NbGa3 (space group I4/mmm) by DFT-PBEsol => density of states within about 0.2 eV of the Fermi level 0.160 states/eV per atom, mean Fermi velocity 3.507 10⁵ m/s, shear modulus (Hill average) 97.48 GPa, Young's modulus (Hill average) 236.8 GPa, elastic constant C11 260.7 GPa, elastic constant C12 109.4 GPa
AlB2-type NbB2 (space group P6/mmm) by MS2 => density of states within about 0.2 eV of the Fermi level 0.340 states/eV per atom, mean Fermi velocity 8.447 10⁵ m/s
NiCuGa (space group P3m1, trigonal), constrained to the NiCuAl lattice by LDA (VWN) => density of states within about 0.2 eV of the Fermi level 0.551 states/eV per atom, mean Fermi velocity 4.855 10⁵ m/s
ordered InP0.5Sb0.5 (space group R3m, rhombohedral) by DFT-PBE => density of states within about 0.2 eV of the Fermi level 0.054 states/eV per atom